Computed values

Within r2SCAN, a Zn atom (bonded to 4 O; 3.67 Å from the defect) at interstitial H (charge -1; as a hydroxyl; nearest metals Zn at 2.5 Å, Zn at 2.5 Å, Zn at 3.2 Å, Ga at 3.6 Å and In at 3.6 Å) in InGaZnO4 (amorphous, low density, 4.75 g/cm³) (remark: such values missed their lab check; a learned potential made the glass; metals trap two of the electrons, and in HSE06 such forms are almost never as stable as charge +1; the sign means little, as η is near 1) is found to have a C_Q (e²qQ/h) of ⁶⁷Zn of -25.6 MHz and an electric-field-gradient (EFG) asymmetry η of 0.99.